Simulation summary

We ran DFT (r2SCAN) on an O atom (bonded to 3 In; 2.86 Å from the defect) at an O vacancy holding one H (charge -1; as H on metal; the missing O was bonded to 3 In; nearest metals In at 1.7 Å, In at 1.9 Å, In at 2.2 Å, In at 3.3 Å and In at 3.7 Å) in In$_{2}$O$_{3}$ (amorphous) (remark: not checked against measurements; a learned potential made the glass; the structure isn't a minimum in HSE06; it may ionize in a larger cell; metals trap two of the electrons, and in HSE06 such forms are almost never as stable as charge +1; without the cell's charged background, about 0.2 eV higher per unit of positive charge; with the core hole its sign may differ) and found that its initial-state contribution to the O 1s binding energy shift from the average over O atoms in the defect-free film is 0.10 eV and its initial-state O 1s core-level binding energy shift relative to the same atom in the defect-free structure is 0.15 eV.